Calculated properties

Q: What does MACE-MPA-0 (machine-learned potential) give for a (100) slab of Ni8Cu3 [C2/m, no. 12] (3.8 Å thick)?
A: The surface energy γ is 2.27 J/m2.